Computed values

the gas-phase oxidative addition Ir(CH2CHCH2)(CO)2 + SiH2Cl2 → Ir(CH2CHCH2)(SiH2Cl)Cl(CO)2
functional: r2SCAN-D4//ωB97X-D3(BJ)
remark: the same calculation in ωB97M-V missed its lab check on transition metals' reaction enthalpies
298 K reaction enthalpy: -29.6 kJ/mol

lone tungsten (W) atom on free-standing pristine monolayer h-BN, lattice stretched 4% in both in-plane directions, adsorption geometry, 72-atom sheet under periodic boundary conditions
functional: HSE06+rVV10 on r2SCAN+rVV10 geometries
HOMO energy referenced to vacuum at the atom-bearing face: -4.30 eV
energy of the lowest unoccupied state referenced to the atom-side vacuum level: -2.33 eV

amorphous In-Zn oxide (In:Zn = 1:2), O atom (bonded to 3 In; to 3 In and 1 Zn without the defect; 2.38 Å from the defect) at interstitial H (charge -1; as a hydroxyl; nearest metals Zn at 2.5 Å, Zn at 2.5 Å, Zn at 2.6 Å, Zn at 2.6 Å and In at 2.7 Å)
functional: LAK on r2SCAN geometries
remark: such values missed their lab check; a learned potential made the glass; it may ionize in a larger cell; metals trap two of the electrons, and in HSE06 such forms are almost never as stable as charge +1
electric quadrupole coupling constant C_Q of the O-17 nucleus: 2.93 MHz

CoCp2 adsorbed on hydroxylated monoclinic HfO2(-111), with 2.3 terminal OH and 2.3 bridging OH per nm², molecular adsorption, coverage 0.76 nm⁻²
functional: r2SCAN+rVV10
energy cost of deforming the surface to its adsorbed geometry: 0.20 eV
adsorbate deformation energy: 0.08 eV
interaction energy between the deformed adsorbate and the deformed surface: -1.28 eV
E_c^nl contribution to E_ads: -0.48 eV

the reaction CH3I* → CH3* + I* on Cu(111)
functional: rev-vdW-DF2
remark: this method missed its lab check
intrinsic activation energy of the surface step, from the adsorbed reactant: 0.64 eV
transition-state level on the energy profile, with the gas-phase reactant as zero: 0.06 eV

zinc blende GaAs, H interstitial defect (H_i), +1 charge state, 1 × 10²⁰ defects per cm³, excluding phonon scattering by free carriers
functional: PBEsol (partly with r2SCAN force constants) + T-matrix and Boltzmann transport
remark: the same calculation in r2SCAN missed its lab check on dopants that give free carriers; the defect's scattering is probably a little low; from a small supercell, whose images affect the defect strongly; rough, as an atom is too loosely held to be harmonic
lattice thermal conductivity κ_L at room temperature with the defect modeled as a massless force-constant perturbation: 20.7 W/m·K

CH2CH* → CH2C* + H* on Mo(110)
functional: RPBE//rev-vdW-DF2
remark: not checked against measurements
energy change of the surface reaction, each species adsorbed on its own: -0.21 eV

O vacancy close to the Si(001)/Si4O5N2 interface, 0.3 Å into the amorphous Si4O5N2 from interface 1, total charge +1, reaction: Si-H-Si → Si-Si + H on a nearby anion
functional: HSE06
remark: one path at one site in one model; an end point may not be fully relaxed; more than one step, with one saddle converged; the path dips below its start; not checked against measurements
forward reaction barrier: 1.70 eV